Computed values

Within PBE, Al₄P₃As [Amm2, #38] is found to have a computed E_g of 1.35 eV.

CdV₂O₆ [C2/m, #12] was studied in PBE0, where its computed E_g equals 4.79 eV.

A freestanding sheet of W₃S₄Se₂ was studied in r²SCAN, where its computed E_g equals 1.86 eV.

Within LDA, Bi₂TeSe [P3m1, #156] (+2% (0001) biaxial strain) (remark: doubtful: the gap is so narrow that the bands may be crossed or inverted) is found to have a computed E_g of 0.08 eV.